Calculated properties

With r²SCAN + transition-state theory with a kT/h prefactor, we obtain for an O vacancy near the nitrided SiO2/4H-SiC interface (polar faces) (0.6 Å into the amorphous SiO2 from interface 2, the C face, (000-1), of 4H-SiC against nitrided SiO2, total charge 0, reaction: Si-C + H2 → Si-H + H-C) (remark: one path at one site in one model; may include a change elsewhere in the stack; not checked against measurements) a log10 of the zero-point-corrected reverse rate per second (at 125 °C) of -15.6 and a log10 of the zero-point-corrected reverse rate per second (at 400 °C) of -3.7.
With r²SCAN, we obtain for Nb on W's site in amorphous Ru46W28N26 (mean over sites) (remark: not checked against measurements; a learned potential made the glass; only 2 sites gave a value; sites were chosen for an easy hop of the host's atom) a binding energy to a neighbouring W vacancy (positive if they attract) of -0.17 eV, a barrier to hop into a neighbouring W vacancy of 0.91 eV and an activation energy of the vacancy hop relative to W's own (barrier difference less binding) of -0.22 eV.